Simulation summary

Calculations on monoclinic MgMnMo2O8 (P2) (superlattice with a 1 + 1 repeat) with AM05+SOC yield a magnetic moment per atom of 0.42 μ_B/atom. With optPBE-vdW, we obtain for hexagonal ZnCoPd6 (P-6m2) (superlattice with a 1 + 1 repeat) a magnetic moment per atom of 0.38 μ_B/atom. Calculations on cubic Ba2FeRuO6 (Fm-3m) with LAK yield a magnetic moment per atom of 0.80 μ_B/atom. Calculations on cubic NbCo2Ga (Fm-3m) with r2SCAN+SOC yield a magnetic moment per atom of 0.50 μ_B/atom. In experiments on it, the saturation moment per atom is 0.347 μB (at 4.2 or 5 K). With LAK, we obtain for VSnO4 (P-421m) (2 + 2 superlattice) a magnetic moment per atom of 0.17 μ_B/atom. With PBEsol+SOC, we obtain for tetragonal UOTe (P4/nmm) a magnetic moment per atom of 0.52 μ_B/atom. With DFT-r2SCAN, we obtain for TiFe2Al (Fm-3m) a magnetic moment per atom of 0.24 μ_B/atom. Experiment gives TiFe2Al (phase not stated) a saturation moment per atom of 0.0275 μB (4.2 K). With rMS-RPBEl, we obtain for tetragonal Mn4Fe (I4/m) a magnetic moment per atom of 1.13 μ_B/atom. With HSEsol, we obtain for monoclinic HfTiI5Br (Cm) (superlattice with a 1 + 1 repeat) (remark: doubtful) a magnetic moment per atom of 0.25 μ_B/atom. Calculations on hexagonal Ti10VCr (P-62m) (superlattice with a 2 + 2 repeat) with DFT-r2SCAN yield a magnetic moment per atom of 0.25 μ_B/atom. With HSE06+D3(BJ), we obtain for hexagonal MnS2 (P63/mmc) a magnetic moment per atom of 1.00 μ_B/atom. Calculations on orthorhombic MnCoGe (Pnma) with v2-sregTM yield a magnetic moment per atom of 1.31 μ_B/atom. Measurements on it find a saturation moment per atom of 1.38 μB (TiNiSi type). With DFT-HSE06, we obtain for rhombohedral CsTbS2 (R-3m) a magnetic moment per atom of 1.50 μ_B/atom. Calculations on tetragonal TiMnCo4Sn2 (P4/nmm) (superlattice with a 2 + 2 repeat) with SOGGA yield a magnetic moment per atom of 0.87 μ_B/atom. With DFT-r2SCAN, we obtain for tetragonal Eu4As2O (I4/mmm) a magnetic moment per atom of 4.00 μ_B/atom. With AM05, we obtain for α-MnSe (Fm-3m) (remark: not the ground state) a magnetic moment per atom of 2.32 μ_B/atom. Calculations on HfFeIr2Co2AlGa (P-4m2) (1 + 1 superlattice) with DFT-HSE06 yield a magnetic moment per atom of 0.75 μ_B/atom. With LDA+SOC, we obtain for trigonal Cs2MnCdBr6 (P-3m1) (superlattice with a 1 + 1 repeat) a magnetic moment per atom of 0.50 μ_B/atom. With HISS, we obtain for tetragonal Mn2FeIr2CoGa2 (P-4m2) a magnetic moment per atom of 1.60 μ_B/atom. With DFT-PBEsol, we obtain for WPt2Co (Ama2) a magnetic moment per atom of 0.15 μ_B/atom. Calculations on tetragonal Co2AgAl (P4/mmm) with DFT-PBEsol yield a magnetic moment per atom of 0.51 μ_B/atom. Calculations on orthorhombic MoFe3 (Cmcm) with DFT-r2SCAN (remark: doubtful) yield a magnetic moment per atom of 1.66 μ_B/atom. Calculations on tetragonal Ta2RhAuCo2Cd2 (P-4m2) (superlattice with a 2 + 2 repeat) with DFT-PBEsol yield a magnetic moment per atom of 0.14 μ_B/atom. Calculations on tetragonal FeCo2Ir2ZnGa2 (P4mm) (superlattice with a 1 + 1 repeat) with DFT-PBEsol yield a magnetic moment per atom of 0.59 μ_B/atom. With r2SCAN+rVV10, we obtain for MnOF2 (P4/mmm) a magnetic moment per atom of 0.75 μ_B/atom. With DFT (LDA), we obtain for tetragonal CuCo2Sn (P4/mmm) a magnetic moment per atom of 0.26 μ_B/atom. Calculations on monoclinic Au2MnRhS4 (P2/c) (superlattice with a 2 + 2 repeat) with DFT-r2SCAN yield a magnetic moment per atom of 0.49 μ_B/atom. With DFT-HSE06, we obtain for tetragonal MnCoFe2Al8 (P4/mmm) (superlattice with a 2 + 2 repeat) a magnetic moment per atom of 0.15 μ_B/atom. Calculations on cubic Co8N (Fm-3m) with DFT-HSE06 yield a magnetic moment per atom of 1.54 μ_B/atom. Calculations on cubic NbRuCoAl (F-43m) with SOGGA yield a magnetic moment per atom of 0.24 μ_B/atom. Calculations on a sheet of Mn2SSe2 with r2SCAN+rVV10+SOC yield a magnetic moment per atom of 1.60 μ_B/atom. Calculations on tetragonal Rb2MnBr4 (I4/mmm) with DFT-HSE06 (remark: not the ground state) yield a magnetic moment per atom of 0.71 μ_B/atom.